Calculated properties

r2SCAN predicts that the (100) face of WV2TiN2 (Imm2, no. 44) (5.9 Å thick layer) has a work function Φ of 3.90 eV.
r2SCAN gives a Cd atom occupying a Ga lattice site in Ga3PdMg2 (P6_3/mmc, no. 194) (site fraction 1/18) a substitution energy of 0.45 eV.
r2SCAN+rVV10 predicts that the (100) surface of NbNi2Al5 (I4/mmm) (7.9 Å film) has a work function Φ of 4.48 eV.
HSE12 predicts that the (010) face of AlIn4As3Sb2 (Cm, no. 8) (8.7 Å thick layer) has an electron affinity of 3.63 eV.
revTPSS predicts that InSb2O4Cl (P4/mmm, no. 123) has a volume of 15.0 A^3/atom.
HSE06 predicts that the (100) face of ZrHf2C3 (I4/mmm, no. 139) (9.8 Å thick layer) has a DOS near E_F (about ±0.2 eV) of 0.178 states/eV per atom.
r2SCAN+SOC gives Ba2Ag2AsSb (P-6m2) a computed E_LUMO − E_HOMO of 0.015 eV.
PBEsol predicts that the (001) face of Si (P2_1/m, no. 11) (slab thickness 15.7 Å, H-passivated) has a VBM depth below vacuum of 4.25 eV.